Calculated properties

## rutile (110) TiO2/SnO2 SL, 1:1 cation layers per repeat, no external stress
r²SCAN+rVV10 results
remark: not checked against measurements
energy relative to 0.5 rutile TiO2 + 0.5 rutile SnO2: 88.0 meV per formula unit

## TiO2:Sn (rutile, 4 Sn_Ti in 8 f.u.), one special quasirandom structure, stress-free
DFT-LDA results
remark: not checked against measurements
energy relative to 0.5 rutile TiO2 + 0.5 rutile SnO2: 91.5 meV per formula unit